DFT results

InGa4P5 (space group Imm2), neutral P vacancy (next to 2 Ga and 2 In), 30-atom cell, from the pure elements / MACE-MPA-0+D3(BJ) (machine-learned potential) / formation enthalpy: 1.7 eV